When hcp Ag [P63/mmc] (+2.4% biaxial strain in the (10-10) plane, other dimensions held) is calculated with SCC-DFTB (tight binding), the calculated energy band gap is 0.00 eV. When unstrained Ag (phase not stated) is measured, the band gap is 0 eV (a metal, no gap).